LDA predicts that rutile-type TiO2 with 3 Te substituted for Ti per 8 formula units (one quasi-random cell, stress-free, space group C2, the ideal rutile cell's axes a ≤ b) (remark: the same calculation in r2SCAN+rVV10 missed its lab check; the cell is polar, so this may be a frozen ferroelectric's response; undoped rutile TiO2 comes out much too soft) has a soft-mode frequency along the a axis of 144 cm⁻¹, a frequency of the soft mode polarized along b of 144 cm⁻¹, a frequency of the soft mode polarized along c of 166 cm⁻¹, a proportion of the ionic dielectric response along a arising from the soft phonon of 0.18, a relative weight of the soft mode in the phonon part of the permittivity (E ∥ b) of 0.18 and a soft-mode dielectric strength normalised to the sum over all polar phonons (E ∥ c) of 0.48.
r2SCAN+rVV10 predicts that Ca-substituted perovskite BaTiO3 (5 Ca on Ba sites per 8 formula units) (one quasi-random cell, stress-free, space group Pmm2, pseudocubic axes a ≤ b ≤ c) (remark: this method missed its lab check; the perovskite cell's tilts and polarity may come from its cation order; the cell is polar, so this may be a frozen ferroelectric's response) has a soft-mode frequency along the a axis of 83 cm⁻¹, a frequency of the soft mode polarized along b of 83 cm⁻¹, a frequency of the soft mode polarized along c of 174 cm⁻¹, a proportion of the ionic dielectric response along a arising from the soft phonon of 0.57, a relative weight of the soft mode in the phonon part of the permittivity (E ∥ b) of 0.41 and a soft-mode dielectric strength normalised to the sum over all polar phonons (E ∥ c) of 0.25.
r2SCAN+rVV10 gives V/N co-substituted anatase TiO2 with 2 V on the Ti sublattice and 2 N on the O sublattice per 8 f.u. (lowest arrangement found, stress-free, space group P21, the ideal anatase cell's axes a ≤ b) (remark: this method missed its lab check; the cell is polar, so this may be a frozen ferroelectric's response) a soft-mode frequency along the a axis of 246 cm⁻¹, a frequency of the soft mode polarized along b of 246 cm⁻¹, a frequency of the soft mode polarized along c of 287 cm⁻¹, a proportion of the ionic dielectric response along a arising from the soft phonon of 0.11, a relative weight of the soft mode in the phonon part of the permittivity (E ∥ b) of 0.11 and a soft-mode dielectric strength normalised to the sum over all polar phonons (E ∥ c) of 0.44.
LDA gives rutile-type TiO2 ((101) film at -1% biaxial strain, space group P21/c, the ideal rutile cell's axes) (remark: the same calculation in r2SCAN+rVV10 missed its lab check; r2SCAN+rVV10 missed a lab check of how strain shifts anatase's soft mode; undoped rutile TiO2 comes out much too soft) a soft-mode frequency along the a axis of 131 cm⁻¹, a frequency of the soft mode polarized along b of 146 cm⁻¹, a frequency of the soft mode polarized along c of 131 cm⁻¹, a proportion of the ionic dielectric response along a arising from the soft phonon of 0.64, a relative weight of the soft mode in the phonon part of the permittivity (E ∥ b) of 0.92 and a soft-mode dielectric strength normalised to the sum over all polar phonons (E ∥ c) of 0.51.
LDA predicts that the layered Ruddlesden-Popper perovskite Ba2HfO4 ((001) film at 0% biaxial strain, space group I4/mmm, the ideal Ruddlesden-Popper cell's axes a ≤ b) (remark: the same calculation in r2SCAN+rVV10 missed its lab check; r2SCAN+rVV10 missed a lab check of how strain shifts anatase's soft mode) has a soft-mode frequency along the a axis of 99 cm⁻¹, a frequency of the soft mode polarized along b of 99 cm⁻¹, a frequency of the soft mode polarized along c of 145 cm⁻¹, a proportion of the ionic dielectric response along a arising from the soft phonon of 0.61, a relative weight of the soft mode in the phonon part of the permittivity (E ∥ b) of 0.61 and a soft-mode dielectric strength normalised to the sum over all polar phonons (E ∥ c) of 0.34.
r2SCAN+rVV10 gives an anatase cell of 12 TiO2 units in which gallium replaces 2 of the titanium atoms and 1 oxygen atom is missing (lowest arrangement found, stress-free, space group C2/m, the ideal anatase cell's axes a ≤ b) (remark: this method missed its lab check) a soft-mode frequency along the a axis of 273 cm⁻¹, a frequency of the soft mode polarized along b of 122 cm⁻¹, a frequency of the soft mode polarized along c of 311 cm⁻¹, a proportion of the ionic dielectric response along a arising from the soft phonon of 0.50, a relative weight of the soft mode in the phonon part of the permittivity (E ∥ b) of 0.15 and a soft-mode dielectric strength normalised to the sum over all polar phonons (E ∥ c) of 0.21.
LDA predicts that Hf-substituted perovskite SrTiO3 (1 Hf on Ti sites per 4 formula units) ((001) film at +3% biaxial strain, space group P2, pseudocubic axes a ≤ b) (remark: the same calculation in r2SCAN+rVV10 missed its lab check; for one orientation of the dopants; the cell is polar, so this may be a frozen ferroelectric's response; its symmetry isn't settled; r2SCAN+rVV10 missed a lab check of how strain shifts anatase's soft mode; omits the quantum motion that keeps real SrTiO3 non-polar) has a soft-mode frequency along the a axis of 70 cm⁻¹, a frequency of the soft mode polarized along b of 70 cm⁻¹, a frequency of the soft mode polarized along c of 21 cm⁻¹, a proportion of the ionic dielectric response along a arising from the soft phonon of 0.11, a relative weight of the soft mode in the phonon part of the permittivity (E ∥ b) of 0.11 and a soft-mode dielectric strength normalised to the sum over all polar phonons (E ∥ c) of 0.52.
PBEsol gives SrZrO3 with the perovskite structure ((001) film at +2% biaxial strain, space group Pnma, pseudocubic axes a ≤ b) (remark: the same calculation in r2SCAN+rVV10 missed its lab check; r2SCAN+rVV10 missed a lab check of how strain shifts anatase's soft mode) a soft-mode frequency along the a axis of 115 cm⁻¹, a frequency of the soft mode polarized along b of 115 cm⁻¹, a frequency of the soft mode polarized along c of 109 cm⁻¹, a proportion of the ionic dielectric response along a arising from the soft phonon of 0.32, a relative weight of the soft mode in the phonon part of the permittivity (E ∥ b) of 0.32 and a soft-mode dielectric strength normalised to the sum over all polar phonons (E ∥ c) of 0.17.
LDA gives Ruddlesden-Popper Sr4Ti3O10 with 1 Ti replaced by Sn per 2 formula units (stress-free, space group C2/m, the ideal Ruddlesden-Popper cell's axes a ≤ b) (remark: the same calculation in r2SCAN+rVV10 missed its lab check) a soft-mode frequency along the a axis of 128 cm⁻¹, a frequency of the soft mode polarized along b of 126 cm⁻¹, a frequency of the soft mode polarized along c of 145 cm⁻¹, a proportion of the ionic dielectric response along a arising from the soft phonon of 0.49, a relative weight of the soft mode in the phonon part of the permittivity (E ∥ b) of 0.47 and a soft-mode dielectric strength normalised to the sum over all polar phonons (E ∥ c) of 0.15.
r2SCAN+rVV10 gives Si-alloyed anatase TiO2 with 1 Si on the Ti sublattice per 16 formula units (stress-free, space group P-4m2, the ideal anatase cell's axes a ≤ b) (remark: this method missed its lab check) a soft-mode frequency along the a axis of 252 cm⁻¹, a frequency of the soft mode polarized along b of 252 cm⁻¹, a frequency of the soft mode polarized along c of 323 cm⁻¹, a proportion of the ionic dielectric response along a arising from the soft phonon of 0.17, a relative weight of the soft mode in the phonon part of the permittivity (E ∥ b) of 0.17 and a soft-mode dielectric strength normalised to the sum over all polar phonons (E ∥ c) of 0.18.
PBEsol gives a perovskite cell of 8 CaTiO3 units with co-substitution of 1 Ca by Y and 1 Ti by Al (one quasi-random cell, stress-free, space group P1, pseudocubic axes a ≤ b ≤ c) (remark: the same calculation in r2SCAN+rVV10 missed its lab check; the cell is polar, so this may be a frozen ferroelectric's response) a soft-mode frequency along the a axis of 75 cm⁻¹, a frequency of the soft mode polarized along b of 110 cm⁻¹, a frequency of the soft mode polarized along c of 120 cm⁻¹, a proportion of the ionic dielectric response along a arising from the soft phonon of 0.61, a relative weight of the soft mode in the phonon part of the permittivity (E ∥ b) of 0.54 and a soft-mode dielectric strength normalised to the sum over all polar phonons (E ∥ c) of 0.37.
LDA gives a (110)-oriented SrTiO3/CaTiO3 perovskite superlattice (1 and 1 cation planes in turn, stress-free, space group P42mc, pseudocubic axes a ≤ b) (remark: the same calculation in r2SCAN+rVV10 missed its lab check; the cell is polar, so this may be a frozen ferroelectric's response; omits the quantum motion that keeps real SrTiO3 non-polar) a soft-mode frequency along the a axis of 106 cm⁻¹, a frequency of the soft mode polarized along b of 106 cm⁻¹, a frequency of the soft mode polarized along c of 101 cm⁻¹, a proportion of the ionic dielectric response along a arising from the soft phonon of 0.41, a relative weight of the soft mode in the phonon part of the permittivity (E ∥ b) of 0.41 and a soft-mode dielectric strength normalised to the sum over all polar phonons (E ∥ c) of 0.36.
r2SCAN+rVV10 gives SrTiO3 in the perovskite structure with 1 H_i and 1 Ti-site Al per 8 f.u. (lowest arrangement found, stress-free, space group P1, pseudocubic axes a ≤ b ≤ c) (remark: this method missed its lab check; the cell is polar, so this may be a frozen ferroelectric's response; omits the quantum motion that keeps real SrTiO3 non-polar) a soft-mode frequency along the a axis of 115 cm⁻¹, a frequency of the soft mode polarized along b of 114 cm⁻¹, a frequency of the soft mode polarized along c of 55 cm⁻¹, a proportion of the ionic dielectric response along a arising from the soft phonon of 0.26, a relative weight of the soft mode in the phonon part of the permittivity (E ∥ b) of 0.38 and a soft-mode dielectric strength normalised to the sum over all polar phonons (E ∥ c) of 0.84.
LDA predicts that perovskite SrSnO3 ((111) film at +2% biaxial strain, space group P21/c, pseudocubic axes a ≤ b ≤ c) (remark: the same calculation in r2SCAN+rVV10 missed its lab check; r2SCAN+rVV10 missed a lab check of how strain shifts anatase's soft mode) has a soft-mode frequency along the a axis of 151 cm⁻¹, a frequency of the soft mode polarized along b of 151 cm⁻¹, a frequency of the soft mode polarized along c of 136 cm⁻¹, a proportion of the ionic dielectric response along a arising from the soft phonon of 0.11, a relative weight of the soft mode in the phonon part of the permittivity (E ∥ b) of 0.11 and a soft-mode dielectric strength normalised to the sum over all polar phonons (E ∥ c) of 0.26.
r2SCAN+rVV10 predicts that perovskite SrTiO3 ((001) film at +1% biaxial strain, space group Ima2, pseudocubic axes a ≤ b) (remark: this method missed its lab check; the cell is polar, so this may be a frozen ferroelectric's response; r2SCAN+rVV10 missed a lab check of how strain shifts anatase's soft mode; omits the quantum motion that keeps real SrTiO3 non-polar) has a soft-mode frequency along the a axis of 33 cm⁻¹, a frequency of the soft mode polarized along b of 33 cm⁻¹, a frequency of the soft mode polarized along c of 53 cm⁻¹, a proportion of the ionic dielectric response along a arising from the soft phonon of 0.32, a relative weight of the soft mode in the phonon part of the permittivity (E ∥ b) of 0.33 and a soft-mode dielectric strength normalised to the sum over all polar phonons (E ∥ c) of 0.12.
LDA gives rutile TiO2 with 2 Y for Ti and 1 O vacancy in 8 formula units (lowest arrangement found, (101) film clamped to the lattice of RuO2, space group P1, the ideal rutile cell's axes) (remark: the same calculation in r2SCAN+rVV10 missed its lab check; the rutile cell is partly reconstructed; the cell is polar, so this may be a frozen ferroelectric's response; r2SCAN+rVV10 missed a lab check of how strain shifts anatase's soft mode; undoped rutile TiO2 comes out much too soft) a soft-mode frequency along the a axis of 92 cm⁻¹, a frequency of the soft mode polarized along b of 290 cm⁻¹, a frequency of the soft mode polarized along c of 92 cm⁻¹, a proportion of the ionic dielectric response along a arising from the soft phonon of 0.13, a relative weight of the soft mode in the phonon part of the permittivity (E ∥ b) of 0.11 and a soft-mode dielectric strength normalised to the sum over all polar phonons (E ∥ c) of 0.25.